DFT results

Task: estimate the HSE06 on r2SCAN geometries result for an added Co atom in a-GeSe (charge: 0, configurational average over supercells) (remark: not checked against measurements; a learned potential made the glass; an electronic state is unsure; a lower path may be missing; charge or spin leaves the guest in some cells).
Answer: barrier to diffuse 10 Å from its lowest-energy site 1.24 eV

Q: What does ωB97M-V/SMD//B3LYP-D4 give for the first intermediate in the aqueous cleavage of the Si-N bond of Si(NH2)3-N(SiH3)2 (a cluster model of silicon nitride) by water (helped by acetic acid) (3 further explicit waters, etchant at 1 mol/L, associative path; at this point: adduct)?
A: The WBI of the Si–N bond to the leaving group is 0.68, the IAO charge on the central Si atom is 1.70 e, the IAO atomic charge on the departing N atom is -1.33 e and the WBI of the newly formed Si–O bond is 0.43.